First-principles data

| Compound | Case | Method | Remark | Result |
|---|---|---|---|---|
| the reaction AlH(CH3)2* → Al(CH3)2* + H* on Al-terminated θ-CuAl2(001) precovered with 2.2 dmap per nm² | 1.83 nm² cell, dmap: 1-dimethylamino-2-propoxide | harmonic transition-state theory on optB88-vdW//rev-vdW-DF2 | the same calculation in rev-vdW-DF2 missed its lab check on clean surfaces' barriers; the surface itself rearranges | log10 of the backward rate constant in s⁻¹ (300 °C, per site at unit coverages) 9.5; log10 of the reaction probability per collision from the gas (300 °C, if the layer doesn't block it) 0.0 |
| reaction HCOOH* → CHOH* + O* on Ru(0001) precovered with 0.6 p-cymene per nm² | 1.59 nm² cell, cymene: p-cymene | harmonic transition-state theory on RPBE//rev-vdW-DF2 | an adsorbed state may be short-lived | log10 of the backward rate constant in s⁻¹ (300 °C, per site at unit coverages) 4.7 |
| the reaction Mo(CO)5* → Mo(CO)4* + CO* on Mo/Si-terminated tetragonal MoSi2(110) | - | harmonic transition-state theory on r2SCAN+rVV10//rev-vdW-DF2 | the same calculation in rev-vdW-DF2 missed its lab check on barriers; a ligand is bound by another atom than usual; the barrier may be far too high, as the path may not begin at the reactant's lowest pose; no saddle, as the path falls straight to the products | log10 of the backward rate constant in s⁻¹ (300 °C, per site at unit coverages) 0.1 |
| the reaction N2O* → NO* + N* on Mo(110) precovered with 8.9 Cl per nm² | 1.12 nm² cell | harmonic transition-state theory on r2SCAN+rVV10//rev-vdW-DF2 | the same calculation in rev-vdW-DF2 missed its lab check on clean surfaces' barriers; the layer rearranges into a higher form than its reference, and a lower one may exist | log10 of the backward rate constant in s⁻¹ (300 °C, per site at unit coverages) -6.3; log10 of the reaction probability per collision from the gas (300 °C, if the layer doesn't block it) 0.0 |
| reaction H2O* + F* → HF* + OH* on the Rh(100) surface | - | harmonic transition-state theory on rev-vdW-DF2 | this method missed its lab check on barriers; no saddle was found on the path | log10 of the backward rate constant in s⁻¹ (300 °C, per site at unit coverages) 13.1 |
| SiH3CH3* → CH3* + SiH3* on iPr-amd-precovered (1.3 nm⁻²) Ni/Si-terminated NiSi(111) | 1.54 nm² cell, iPr-amd: N,N'-diisopropylacetamidinate | harmonic transition-state theory on rev-vdW-DF2 | this method missed its lab check on clean surfaces' barriers; only an estimate, as no saddle converged | log10 of the backward rate constant in s⁻¹ (300 °C, per site at unit coverages) -6.6; log10 of the reaction probability per collision from the gas (300 °C, if the layer doesn't block it) -11.5 |
| the reaction Ru(chd)(CO)3* → Ru(cyclo[CH2CHCHCHCHCH])(CO)3* + H* on Al/Ru-terminated RuAl(110) | chd: 1,3-cyclohexadiene | harmonic transition-state theory on optB88-vdW//rev-vdW-DF2 | the same calculation in rev-vdW-DF2 missed its lab check on barriers; a ligand is bound by another atom than usual; the barrier may be far too high, as the path may not begin at the reactant's lowest pose | log10 of the backward rate constant in s⁻¹ (300 °C, per site at unit coverages) -2.2 |
| CH3OH* → CH3* + OH* on Ir(211) precovered with 12.8 F atoms/nm² | 1.09 nm² cell | harmonic transition-state theory on rev-vdW-DF2 | this method missed its lab check on clean surfaces' barriers; the layer rearranges into a higher form than its reference, and a lower one may exist; the barrier may be far too high, as the path may not begin at the reactant's lowest pose | log10 of the backward rate constant in s⁻¹ (300 °C, per site at unit coverages) 4.9 |
| the reaction Zr(CH3)* + H* → Zr* + CH4* on Al-terminated D023-ZrAl3(110) | - | harmonic transition-state theory on optB88-vdW//rev-vdW-DF2 | the same calculation in rev-vdW-DF2 missed its lab check on barriers; the saddle is only one stage's, and another may be higher; DFT didn't follow the whole path | log10 of the backward rate constant in s⁻¹ (300 °C, per site at unit coverages) 9.2 |
| reaction Si3H8* → SiH3SiH2SiH2* + H* on Ni-terminated δ-Ni2Si(100) (axes b < a < c) precovered with 2.9 PF3 per nm² | 1.05 nm² cell | harmonic transition-state theory on r2SCAN+rVV10//rev-vdW-DF2 | the same calculation in rev-vdW-DF2 missed its lab check on clean surfaces' barriers; the layer rearranges into a higher form than its reference, and a lower one may exist; an adsorbate has partly split | log10 of the backward rate constant in s⁻¹ (300 °C, per site at unit coverages) 10.4 |
| the reaction AlH(CH3)2* → Al(CH3)2* + H* on Al/Co-terminated CoAl(110) precovered with 6.6 CH3 per nm² | 0.91 nm² cell | harmonic transition-state theory on r2SCAN+rVV10//rev-vdW-DF2 | the same calculation in rev-vdW-DF2 missed its lab check on clean surfaces' barriers; the layer rearranges into a higher form than its reference, and a lower one may exist; an adsorbed state may be short-lived; the slab's lower magnetic state isn't used | log10 of the backward rate constant in s⁻¹ (300 °C, per site at unit coverages) 11.4 |
| the reaction SiH3CH3* → SiH2CH3* + H* on Ru/Si-terminated CsCl-type RuSi(110) precovered with 6.2 CO per nm² | 0.97 nm² cell | harmonic transition-state theory on RPBE//rev-vdW-DF2 | - | log10 of the backward rate constant in s⁻¹ (300 °C, per site at unit coverages) 5.0; log10 of the reaction probability per collision from the gas (300 °C, if the layer doesn't block it) -10.4 |